Computed values

formula; space group; case; functional; defect formation enthalpy ΔHf [eV]
HfMnIrRh; No. 216; neutral antisite hafnium on the rhodium sublattice, 32-atom supercell, referenced to the pure elements; SevenNet-0 (machine-learned potential); 1.03